Simulation summary

According to ωB97M-V//ωB97X-D3(BJ), the gas-phase dissociative electron attachment e⁻ + IrCp(CO)(NCMe) → IrCp(CO)⁻ + MeCN (NCMe: acetonitrile) (remark: not checked against measurements) has a thermochemical threshold at 0 K of 0.20 eV. At the CCSD(T)//ωB97X-D3(BJ) level, the gas-phase dissociative electron attachment e⁻ + SiMe3(OtBu) → SiMe2(OtBu) + CH3⁻ (remark: not checked against measurements) shows a thermochemical threshold at 0 K of 3.90 eV. According to ωB97M-V//ωB97X-D3(BJ), the gas-phase ion-pair formation e⁻ + Sn(NMe2)4 → Sn(NMe2)3⁻ + NMe2⁺ (rearranged) + e⁻ (remark: not checked against measurements) has a thermochemical threshold at 0 K of 5.87 eV. At the ωB97M-V//ωB97X-D3(BJ) level, the gas-phase dissociative electron attachment e⁻ + CoCp(SMe2) → Co(SMe2) + Cp⁻ (remark: not checked against measurements; a ground state's spin is unsure) shows a thermochemical threshold at 0 K of 1.95 eV. According to PBE0-D3(BJ)//ωB97X-D3(BJ), the gas-phase dissociative ionization e⁻ + SnMe3(NiPr2) → SnMe2(NiPr2)⁺ + CH3 + 2 e⁻ (remark: not checked against measurements) has a thermochemical threshold at 0 K of 8.50 eV. According to PBE0-D3(BJ)//ωB97X-D3(BJ), the gas-phase ion-pair formation e⁻ + Mo(CO)(NH3) → Mo(NH3)⁻ (as loosely held pieces) + CO⁺ + e⁻ (remark: not checked against measurements) has a thermochemical threshold at 0 K of 15.14 eV. At the CCSD(T)//ωB97X-D3(BJ) level, the gas-phase ion-pair formation e⁻ + GeMe3(NMe2) → GeMe3⁻ + NMe2⁺ (rearranged) + e⁻ (remark: not checked against measurements) shows a thermochemical threshold at 0 K of 7.84 eV. According to CCSD(T)//ωB97X-D3(BJ), the gas-phase EI fragmentation ZrCl4(AsH3) + e⁻ → [ZrCl3(AsH3)]⁺ + Cl + 2e⁻ (remark: not checked against measurements) has a thermochemical threshold at 0 K of 11.16 eV. According to PBE0-D3(BJ)//ωB97X-D3(BJ), the gas-phase dissociative ionization e⁻ + Si(NMe2)3(OMe) → Si(NMe2)2(OMe) + NMe2⁺ (rearranged) + 2 e⁻ (remark: not checked against measurements) has a thermochemical threshold at 0 K of 9.94 eV. At the r2SCAN-D4//ωB97X-D3(BJ) level, the gas-phase dissociative electron attachment e⁻ + Fe(CO)4(PF3) → Fe(CO)4 + PF3⁻ (remark: not checked against measurements; the double hybrid and the other functionals disagree; a ground state's spin is unsure) shows a thermochemical threshold at 0 K of 1.94 eV. According to ωB97M-V//ωB97X-D3(BJ), the gas-phase dissociative ionization e⁻ + RhCp(vtms)(CO) → Rh(vtms)(CO)⁺ (rearranged) + Cp + 2 e⁻ (vtms: vinyltrimethylsilane) (remark: not checked against measurements) has a thermochemical threshold at 0 K of 9.89 eV. According to B2GP-PLYP-D3(BJ)//ωB97X-D3(BJ), the gas-phase dissociative electron attachment e⁻ + MoCl5(OSiMe3) → MoCl4(OSiMe3)⁻ + Cl (remark: not checked against measurements) has a thermochemical threshold at 0 K of -1.69 eV. At the B2GP-PLYP-D3(BJ)//ωB97X-D3(BJ) level, the gas-phase ion-pair formation e⁻ + SnMe3(NMe2) → SnMe3⁻ + NMe2⁺ (rearranged) + e⁻ (remark: not checked against measurements) shows a thermochemical threshold at 0 K of 6.92 eV. At the CCSD(T)//ωB97X-D3(BJ) level, the gas-phase dissociative ionization e⁻ + Ru(allyl)Cl(CO) → Ru(allyl)(CO) + Cl⁺ + 2 e⁻ (remark: not checked against measurements; some of this molecule's thresholds have a large triples correction) shows a thermochemical threshold at 0 K of 17.02 eV. According to B2GP-PLYP-D3(BJ)//ωB97X-D3(BJ), the gas-phase ion-pair formation e⁻ + MnCp(C2Me2)(CO) → MnCp(C2Me2)⁻ + CO⁺ + e⁻ (C2Me2: 2-butyne) (remark: not checked against measurements; a ground state's spin is unsure; spin-contaminated; an electronic state is unsure) has a thermochemical threshold at 0 K of 14.88 eV. According to r2SCAN-D4//ωB97X-D3(BJ), the gas-phase loss of neutral Cl from MoCl5(py) on electron-impact ionization, giving MoCl4(py)⁺ and 2 outgoing electrons (py: pyridine) (remark: not checked against measurements) has a thermochemical threshold at 0 K of 9.88 eV. According to r2SCAN-D4//ωB97X-D3(BJ), the gas-phase ion-pair formation e⁻ + Ru(CO)4·C5H5N → Ru(CO)4⁻ + C5H5N⁺ + e⁻ (py: pyridine) (remark: not checked against measurements) has a thermochemical threshold at 0 K of 7.84 eV. According to r2SCAN-D4//ωB97X-D3(BJ), the gas-phase dissociative ionization e⁻ + Hf(SiH3)(NMe2)3 → Hf(NMe2)3⁺ + SiH3 + 2 e⁻ (remark: not checked against measurements) has a thermochemical threshold at 0 K of 8.19 eV. According to ωB97M-V//ωB97X-D3(BJ), the gas-phase ion-pair formation e⁻ + Te(OH)(OtBu) → Te(OH)⁻ + OtBu⁺ (rearranged) + e⁻ (remark: not checked against measurements) has a thermochemical threshold at 0 K of 6.47 eV. At the ωB97M-V//ωB97X-D3(BJ) level, the gas-phase dissociative ionization e⁻ + LaCl2(NEt2) → LaCl(NEt2) + Cl⁺ + 2 e⁻ (remark: not checked against measurements) shows a thermochemical threshold at 0 K of 18.42 eV. According to r2SCAN-D4//ωB97X-D3(BJ), the reaction LaCl2(NiPr2)(g) + e⁻ → LaCl2⁻(g) + NiPr2(g) (remark: not checked against measurements) has a thermochemical threshold at 0 K of 2.33 eV. According to B2GP-PLYP-D3(BJ)//ωB97X-D3(BJ), the gas-phase dissociative ionization e⁻ + SbMe2(NHtBu) → SbMe(NHtBu) + CH3⁺ + 2 e⁻ (remark: not checked against measurements) has a thermochemical threshold at 0 K of 12.14 eV. According to CCSD(T)//ωB97X-D3(BJ), the gas-phase dissociative electron attachment e⁻ + Si(iBu)F3 → SiF3⁻ + iBu (remark: not checked against measurements) has a thermochemical threshold at 0 K of 1.86 eV. At the B2GP-PLYP-D3(BJ)//ωB97X-D3(BJ) level, the gas-phase ion-pair formation e⁻ + Ti(tBu)(OMe)3 → Ti(tBu)(OMe)2⁺ + OCH3⁻ + e⁻ (remark: not checked against measurements) shows a thermochemical threshold at 0 K of 8.92 eV. At the ωB97M-V//ωB97X-D3(BJ) level, the gas-phase dissociative electron attachment e⁻ + Fe(CO)4(NMe3) → Fe(CO)3(NMe3)⁻ + CO (remark: not checked against measurements; the double hybrid and the other functionals disagree; spin-contaminated) shows a thermochemical threshold at 0 K of 0.42 eV. At the B2GP-PLYP-D3(BJ)//ωB97X-D3(BJ) level, the gas-phase dissociative electron attachment e⁻ + Mg(OH)(Me-amd) → Mg(Me-amd)⁻ + OH (Me-amd: N,N'-dimethylacetamidinato) (remark: not checked against measurements) shows a thermochemical threshold at 0 K of 4.49 eV. At the ωB97M-V//ωB97X-D3(BJ) level, the gas-phase dissociative ionization e⁻ + TeMe(NHtBu) → Te(NHtBu)⁺ + CH3 + 2 e⁻ (remark: not checked against measurements; a ground state's spin is unsure; spin-contaminated) shows a thermochemical threshold at 0 K of 9.66 eV. At the PBE0-D3(BJ)//ωB97X-D3(BJ) level, the gas-phase ion-pair formation e⁻ + ScH(OiPr)2 → ScH(OiPr)⁺ + OiPr⁻ + e⁻ (remark: not checked against measurements) shows a thermochemical threshold at 0 K of 9.26 eV. At the PBE0-D3(BJ)//ωB97X-D3(BJ) level, the reaction Fe(CO)4(N2)(g) + e⁻ → Fe(CO)3(N2)⁺(g) + CO(g) + 2e⁻ (remark: the double hybrid and the other functionals disagree; a ground state's spin is unsure) shows a thermochemical threshold at 0 K of 8.28 eV. According to ωB97M-V//ωB97X-D3(BJ), the gas-phase ion-pair formation e⁻ + Hf(iPr)(NMe2)3 → Hf(iPr)(NMe2)2⁺ (rearranged) + NMe2⁻ + e⁻ (remark: not checked against measurements) has a thermochemical threshold at 0 K of 9.08 eV. According to PBE0-D3(BJ)//ωB97X-D3(BJ), the gas-phase dissociative electron attachment e⁻ + LaCl2(OSiMe3) → LaCl(OSiMe3) + Cl⁻ (remark: not checked against measurements) has a thermochemical threshold at 0 K of 1.68 eV. At the CCSD(T)//ωB97X-D3(BJ) level, the gas-phase dissociative ionization e⁻ + Nb(NMe2)2 → Nb(NMe2)⁺ + NMe2 + 2 e⁻ (remark: not checked against measurements) shows a thermochemical threshold at 0 K of 9.77 eV.